Computed values

Task: estimate the DFT-r2SCAN result for Sc3PtAu2 (#123).
Answer: shortest Sc–Pt bond length 2.85 angstrom and shortest Sc–Au bond length 2.92 angstrom